Simulation summary

When Ag2GaAlO4 (P-3m1) is calculated with r²SCAN, the formation energy is -1.79 eV per atom.
When NaInTe2 (I4/mcm) is calculated with r2SCAN+rVV10, the formation energy is -0.73 eV per atom.
When Nd2Cu2Tl (Cmmm) (nonmagnetic calculation) is calculated with r²SCAN, the formation energy is -0.33 eV per atom.
When layered hexagonal MgMoN2 is calculated with r²SCAN, the formation energy is -1.07 eV per atom.
We ran r²SCAN on ordered Hf0.5Ti0.5N (P6_3/mmc) and found that its formation energy is -1.90 eV per atom.
When Ta9O21(PO4) (I-4) is calculated with r²SCAN, the formation energy is -3.04 eV per atom.
When Sn4SbTe7 (P-3m1) is calculated with r2SCAN+rVV10, the formation energy is -0.22 eV per atom.
When HfMoO4 (Cmmm) is calculated with r2SCAN0, the formation energy is -2.92 eV per atom.
We ran r²SCAN on AgMg2GaSe4 (I-42m) and found that its formation energy is -1.00 eV per atom.
We ran r²SCAN on Pd2SbTe (P-6m2) and found that its formation energy is -0.40 eV per atom.
We ran r²SCAN on cubic double perovskite Ba2YIrO6 and found that its formation energy is -2.63 eV per atom.
When Ru3Si (P4/mmm) is calculated with r²SCAN, the formation energy is -0.25 eV per atom.
When black phosphorus (Cmce) is calculated with r2SCAN+rVV10, the formation energy is 0.00 eV per atom. Experimentally, P (red) has a formation enthalpy of -18 kJ/mol (298 K, relative to white phosphorus).
We ran r2SCAN+rVV10 on Zn2InPN4 (I-4) and found that its formation energy is -0.47 eV per atom.
When ScInS3 (Cmc2_1) is calculated with r2SCAN+rVV10, the formation energy is -1.44 eV per atom.
We ran r²SCAN on Ti2Sn3 (P4/m) and found that its formation energy is -0.09 eV per atom.